r2SCAN+rVV10 gives tetragonal RhNi₃Cu₄ (space group I4/mmm, No. 139) (at 20 GPa) a D(E) averaged from about 0.2 eV below to about 0.2 eV above E_F of 1.102 states/eV per atom, a degree of spin polarisation around E_F of -66.12 % and a maximum site-projected spin moment of 0.605 μB.

GGA-PBEsol predicts that YC (space group F-43m) has a D(E) averaged from about 0.2 eV below to about 0.2 eV above E_F of 0.979 states/eV per atom, an average Fermi velocity of 3.702 10⁵ m/s and an E − E(Cmcm) of 571.3 meV atom⁻¹.

rev-vdW-DF2 predicts that PtW2Te3Se3 (space group R3) has a D(E) averaged from about 0.2 eV below to about 0.2 eV above E_F of 0.723 states/eV per atom.

r²SCAN predicts that V8FeCoZn2 (space group I4/mmm) (remark: doubtful) has a D(E) averaged from about 0.4 eV below to about 0.4 eV above E_F of 0.927 states/eV per atom, a degree of spin polarisation around E_F of 15.23 %, a Voigt–Reuss–Hill shear modulus of 68.39 GPa, an E_Hill of 179.1 GPa, a stiffness matrix element C11 of 256.0 GPa and a stiffness matrix element C12 of 105.9 GPa.